Computed values

With r2SCAN+U, we obtain for Sr3Co2O4Cl2 (I4/mmm) a Cv(50 K) of 53 J/(mol K), a Cv(100 K) of 139 J/(mol K), a Cv(200 K) of 214 J/(mol K), a Cv(298 K) of 242 J/(mol K), a Cv(600 K) of 265 J/(mol K) and a Cv(1000 K) of 271 J/(mol K).
With r2SCAN meta-GGA, we obtain for Fe₂AlB₂ MAB phase a Cv(50 K) of 4.0 J/(mol K).